Calculated properties

[DD-RSH-CAM] C₁₀H₁₆N₂O₂ (P1̄), at 1 GPa: computed lowest direct band-gap energy E_dir = 6.032 eV
[r²SCAN] Heusler Ni₂CuSn, at 4 GPa: computed E_gap = 0.0 eV
[PET-MAD-S 1.6 (machine-learned potential)] TaNbC₂ (C2/m): atomic volume = 11 Å³ per atom
[GGA-PBEsol] Gd3Al5O12 (Ia-3d), on the lattice of Gd3Ga5O12: modulus of rigidity (Hill average) = 90.11 GPa, Hill Young's modulus EH = 220.0 GPa, elastic stiffness constant C11 = 244.5 GPa, elastic stiffness constant C12 = 74.57 GPa, elastic stiffness constant C44 = 93.71 GPa, largest atomic spin magnetic moment = 6.883 μB
[RPA@r2SCAN] Zr2PdCu (P4/mmm): formation energy per atom = -0.4 eV/atom
[GGA-PBEsol] Ta₅Co (P4/mmm): atomic volume = 16 Å³ per atom
[GGA-PBEsol] BaLaO6I (P312), on the lattice of BaLuO6I: average nearest-neighbor distance ⟨dNN⟩ = 2.012 Å, average nearest-neighbor distance at the 6-coordinate La site = 2.333 Å
[LDA] Hf₂NiCu₃AlGa (P3m1), at 7.5 GPa: electronic density of states near the Fermi level (within about 0.4 eV) = 0.415 states/eV per atom
[MACE-MPA-0+D3(BJ) (machine-learned potential)] tungsten hexachloride (R3̄), +4.5% shear strain between [1-100] and [11-20]: energy difference ΔE with respect to the unstrained lattice = 1.611 meV per atom, τ_shear = 0.400 GPa
[HSE] Hf₂Ni₂AlAs (I4̄2d), +2% uniaxial strain along [001]: atomic volume = 17 Å³ per atom
[rMS-RPBEl] Sc₄Mn₄PbSi₃ (I4mm), spins alternating (101) planes (remark: doubtful: it includes the strain energy of another functional's geometry): energy referenced to the solution from a ferromagnetic initial guess = 235.9 meV per Mn atom
[HSE] ZrPdSb (Pnma): electronic density of states near the Fermi level (within about 0.4 eV) = 0.363 states/eV per atom